Calculated properties

Calculations on an In atom occupying a Ga lattice site (In_Ga) (site 1 of 3) in Mg2CuGa8 (space group No. 65) (sublattice concentration 1/24) with LDA yield a D(E) averaged from about 0.4 eV below to about 0.4 eV above E_F of 0.369 states/eV per atom.